First-principles data

Nb₄CN₃ [Cmmm, orthorhombic], substitutional boron impurity at the nitrogen site (site 2 of 2), x_B = 16.7% by DFT-PBEsol → length of lattice vector a 6.249 Å, b-axis length 8.859 Å, unit-cell parameter c 3.123 Å, average of the 6 shortest interatomic distances from the doping site 2.228 Å, relative variation of the volume per atom 1.447 %
LaFeSi [P4/nmm, tetragonal], substitutional chromium impurity at the iron site, substituted fraction x = 1/8 by DFT-PBEsol → length of lattice vector a 4.054 Å, unit-cell parameter c 7.059 Å, average of the 4 shortest interatomic distances from the doping site 2.402 Å, relative variation of the volume per atom 0.786 %
Zr₄TiN₅ [R-3m, rhombohedral] by DFT-r2SCAN → length of lattice vector a 3.203 Å, unit-cell parameter c 39.09 Å
Nb4AsP3 [Pmm2], Zr substituting for Nb (site 3 of 4), under -2% of biaxial strain in the (001) plane ({001} on the underlying tetragonal axes), 6.25% Zr by DFT-PBEsol → length of lattice vector a 3.271 Å, b-axis length 3.290 Å, unit-cell parameter c 11.71 Å, average of the 6 shortest interatomic distances from the doping site 2.587 Å, relative variation of the volume per atom 0.856 %
tantalum pentoxide [Cmmm, orthorhombic], substitutional chlorine impurity at the oxygen site (site 1 of 3), x_Cl = 20% by DFT-r2SCAN → length of lattice vector a 3.811 Å, b-axis length 12.91 Å, unit-cell parameter c 4.735 Å, average of the 2 shortest interatomic distances from the doping site 2.369 Å, relative variation of the volume per atom 20.07 %
tungsten tetraboride [Immm, orthorhombic] by DFT-PBEsol → length of lattice vector a 2.957 Å, b-axis length 4.952 Å, unit-cell parameter c 5.773 Å
TiMoN₂ [P-6m2, hexagonal], substitutional carbon impurity at the nitrogen site, 25% C-doped, under +0.8% (0001) epitaxial strain by DFT-PBE → length of lattice vector a 2.889 Å, unit-cell parameter c 5.584 Å, average of the 6 shortest interatomic distances from the doping site 2.170 Å, relative variation of the volume per atom 0.305 %
PbZnS₂ [Cm, monoclinic] by DFT-PBEsol → length of lattice vector a 12.89 Å, b-axis length 3.748 Å, unit-cell parameter c 4.022 Å, theoretical density 5.767 g/cc, mean nearest-neighbour (NN) spacing 2.408 Å, β (conventional cell) 93.93 °